Calculated properties

Crystal & Symmetry & Method & Remark & Mixing enthalpy with respect to R3m In4AlP3As2 and R3m In4AlP3Sb2 [meV atom⁻¹] \\
\hline
ordered In0.8Al0.2P0.6Sb0.2As0.2 & No. 6 & DFT (PBE) & doubtful: it includes the strain energy of another functional's geometry & 3.755 \\